Computed values

SiGeO4 (Cmmm) / DFT (r2SCAN) / shear modulus (Hill average) 183.2 GPa / Young's modulus (Hill average) 451.9 GPa
Y2In2Al3GaO12 (R3) / SevenNet-l3i5+D3(BJ) (machine-learned potential) / shear modulus (Hill average) 74.76 GPa / Young's modulus (Hill average) 196.4 GPa / elastic constant C11 312.6 GPa / elastic constant C12 161.9 GPa / elastic constant C13 110.6 GPa / elastic constant C33 228.5 GPa
W2VSi4Ge2 (Cm) / MACE-MPA-0 (machine-learned potential) / shear modulus (Hill average) 153.6 GPa / Young's modulus (Hill average) 371.5 GPa / highest zone-centre vibration of the computed cell 368.6 cm⁻¹ / energy of mixing from VW2Si6 and VW2Ge6 in the C2/m structure 12.41 meV/atom / Poisson's ratio (Hill average) 0.209 / longitudinal speed of sound in a polycrystal 6.812 km/s
ZrHfTi2Cr2N6 (C2) / MACE-MPA-0 (machine-learned potential) / shear modulus (Hill average) 94.94 GPa / Young's modulus (Hill average) 249.0 GPa / highest zone-centre vibration of the computed cell 589.6 cm⁻¹ / energy of mixing from CrTiZrN3 and CrTiHfN3 in the Imm2 structure -1.164 meV/atom / Poisson's ratio (Hill average) 0.311 / longitudinal speed of sound in a polycrystal 6.760 km/s
Na2K2HCl3 (I4/mmm) / DFT (PBEsol) / shear modulus (Hill average) 11.96 GPa / Young's modulus (Hill average) 30.12 GPa / highest zone-centre vibration of the computed cell 800.5 cm⁻¹ / Poisson's ratio (Hill average) 0.259 / longitudinal speed of sound in a polycrystal 4.377 km/s / transverse speed of sound in a polycrystal 2.496 km/s
AlGaInP3 (Imm2) / SevenNet-l3i5 (machine-learned potential) / shear modulus (Hill average) 37.46 GPa / Young's modulus (Hill average) 94.71 GPa / Poisson's ratio (Hill average) 0.264 / Vickers hardness (empirical estimate) 5.656 GPa / longitudinal speed of sound in a polycrystal 5.606 km/s / transverse speed of sound in a polycrystal 3.173 km/s
CdZn3O4 (Pm-3m) / DFT (PBE) / shear modulus (Hill average) 53.33 GPa / Young's modulus (Hill average) 143.2 GPa / highest zone-centre vibration of the computed cell 499.0 cm⁻¹ / Poisson's ratio (Hill average) 0.342 / longitudinal speed of sound in a polycrystal 5.667 km/s / transverse speed of sound in a polycrystal 2.774 km/s
Mn3Co2IrGe6 (Cmmm) / MACE-MPA-0 (machine-learned potential) / shear modulus (Hill average) 75.85 GPa / Young's modulus (Hill average) 192.9 GPa / highest zone-centre vibration of the computed cell 301.8 cm⁻¹ / Poisson's ratio (Hill average) 0.272 / longitudinal speed of sound in a polycrystal 5.360 km/s / transverse speed of sound in a polycrystal 3.002 km/s
SnMnGe (P4/nmm) / SevenNet-0 (machine-learned potential) (remark: not the ground state) / shear modulus (Hill average) 18.29 GPa / Young's modulus (Hill average) 50.39 GPa / elastic constant C11 103.7 GPa / elastic constant C12 54.95 GPa / elastic constant C13 38.67 GPa / elastic constant C33 145.4 GPa
HfZr2NbN4 (P-6m2) / MACE-MPA-0 (machine-learned potential) / shear modulus (Hill average) 160.4 GPa / Young's modulus (Hill average) 405.6 GPa / elastic constant C11 514.9 GPa / elastic constant C12 162.0 GPa / elastic constant C13 173.6 GPa / elastic constant C33 534.7 GPa
Al4GaInP6 (P3m1) / PET-OMat-S+D3(BJ) (machine-learned potential) / shear modulus (Hill average) 43.32 GPa / Young's modulus (Hill average) 110.5 GPa / elastic constant C11 147.2 GPa / elastic constant C12 52.93 GPa / elastic constant C13 43.63 GPa / elastic constant C33 162.6 GPa
pyrite-type SnO2 (Pa-3) / r²SCAN+rVV10 / shear modulus (Hill average) 120.4 GPa / Young's modulus (Hill average) 308.9 GPa / elastic constant C11 390.9 GPa / elastic constant C12 159.9 GPa / elastic constant C44 123.8 GPa / Poisson's ratio (Hill average) 0.283; vs observed: SnO2 (P42/mnm): shear modulus = 101.7 GPa, Young's modulus = 263 GPa (298 K), Poisson's ratio = 0.29 (298 K)